Computed values

Calculations on monoclinic Cd3Al3Sb3SO2 [Cm] with HISS yield an energy of mixing from CdAlSbS and CdAlSbO in the R3m structure of 3.449 meV/atom.